formula, space group, case, measured, functional, result
AgGa3Sb2Te2, P-4m2, "temperature: 900, bands: hse06, doping: 19", -, r2SCAN's bands fitted to HSE06's (with spin-orbit coupling), "band gap of the bands used, in HSE06 with spin-orbit coupling, negative for an overlap 0.36 eV"
Pd4CuH2, "I4/m, no. 87", -, -, DFT (r2SCAN), formation energy -0.06 eV per atom
Mg2AlF7, "P-1, no. 2", (100) face, -, DFT (r2SCAN), surface energy 0.71 J/m²
Cs6Rb2HfSnO8, "Pc, no. 7", -, -, DFT (r2SCAN), lattice thermal conductivity in its best direction at 300 K by the Boltzmann equation in r2SCAN 0.60 W/(m K)
Li2HgSiSe4, "Pmn21, no. 31", -, -, r2SCAN+rVV10, shear modulus 15 GPa; Young's modulus 39 GPa
La2NiOs3, "R-3m, no. 166", -, -, DFT (r2SCAN), shear modulus 34 GPa; Young's modulus 94 GPa
Ni5Be4Si2, "P-3m1, no. 164", -, -, DFT (r2SCAN), bulk modulus 188 GPa
Cs2Rb2TiO4, "P-1, no. 2", (100) face, -, DFT (r2SCAN), surface energy 0.27 J/m²
CaMnSn, "P4/nmm, no. 129", (001) face, -, DFT (r2SCAN), surface energy 0.47 J/m²
CsLiZn2Br6, P1, -, -, r2SCAN+rVV10, calculated least direct gap 4.26 eV
ZnInGaSnO6, R3, -, -, hybrid DFT (HSE06), volume 11.1 Å³ per atom
V2H, C2/m, (11-1) surface, -, DFT (r2SCAN), work function 4.78 eV
Al3S4, "Fd-3m, no. 227", -, -, DFT (r2SCAN), density 2.76 g/cm³; energy above competing phases 129 meV/atom; cohesive energy 4.28 eV/atom; states at Fermi level 0.22 per eV per atom
CoCu3Be4, Im-3m, -, -, DFT (r2SCAN), formation energy -0.16 eV per atom
ZrGa2, Cmmm, -, -, DFT (r2SCAN), shear modulus 71 GPa; Young's modulus 174 GPa
Ag3SF2, Immm, -, -, DFT (r2SCAN), phonon-limited resistivity at 300 K 76.9 μΩ cm
NaAl4W3Re4O27, "Pmc21, no. 26", "wavelength: 633, thickness: 10", -, "r2SCAN, for the best-conducting or the mean polarisation", energy of the lowest plasmon for the best-conducting or the mean polarisation 1.94 eV
TlYO2, R-3m, "temperature: 300, carriers: electrons, doping: 19", -, phonons at Γ and the response to a field (r2SCAN+rVV10), polar phonon's effective energy 31 meV
Y4Cr2NbSbO14, "P2221, no. 17", -, -, r2SCAN+U, "share of the positive part of the expansion at 300 K that modes with a negative Grüneisen parameter cancel, by r2SCAN+U 0.00 %; mean linear thermal expansion at 300 K in the full quasi-harmonic approximation by r2SCAN+U 8.5 10⁻⁶/K"
CaO2, "C2/c, no. 15", -, "CaO2 (tetragonal, I4/mmm): formation enthalpy = -659 kJ/mol", DFT (r2SCAN), formation energy -2.17 eV per atom
Li2NiSi2, I41/amd, -, -, hybrid DFT (HSE06), calculated band gap 0.00 eV
Ta2V4O9, "P-3c1, no. 165", temperature: 300, -, Boltzmann equation in r2SCAN, "mean width of the phonons, as a share of their frequency, at 300 K by the Boltzmann equation in r2SCAN 1.63 %; share of the lattice thermal conductivity that is tunnelling between modes at 300 K by the Boltzmann equation in r2SCAN 3.87 %"
La6Mg23Bi, "Fm-3m, no. 225", -, -, DFT (r2SCAN), shear modulus 23 GPa; Young's modulus 59 GPa
Y2RhIrTe2, "I-42d, no. 122", -, -, r2SCAN+rVV10, density 8.85 g/cm³; energy above competing phases 112 meV/atom; cohesive energy 5.64 eV/atom
Si2Te3, "P-31m, no. 162", -, "Si2Te3 (P-31c): formation enthalpy = -18.3 kcal/mol, or -0.159 eV/atom (mass spectrometry of vapour)", r2SCAN+rVV10, formation energy 0.00 eV per atom
SrPtBi, "P-6m2, no. 187", -, -, r2SCAN+rVV10, volume 27.5 Å³ per atom
KNa4Ca4V4O16F, I-4, -, -, "r2SCAN, quasi-harmonic to first order", mean linear thermal expansion at 300 K by r2SCAN 16.5 10⁻⁶/K; mean linear thermal expansion from 300 to 1000 K by r2SCAN 17.9 10⁻⁶/K; mean Grüneisen parameter at 300 K by r2SCAN 1.25; thermal pressure coefficient at 300 K by r2SCAN 2.98 MPa/K
IrOs2Te6, "Pnma, no. 62", -, -, DFT (r2SCAN), shear modulus 71 GPa; Young's modulus 177 GPa
AgAu4I3Br2, "C2221, no. 20", -, -, HSEsol, formation energy -0.14 eV per atom
TiTaB2, Pmmm, -, -, "r2SCAN, with independent particles", film's extinction coefficient k at 193 nm 2.19; film's refractive index n at 193 nm 1.97; thickness for an optical density of 3 at 193 nm 48 nm
Mo2Tc, "P42/mmc, no. 131", (210) face, -, r2SCAN+rVV10, surface energy 3.43 J/m²
BiAsTe3, "R3m, no. 160", -, -, hybrid DFT (HSE06), calculated band gap 0.72 eV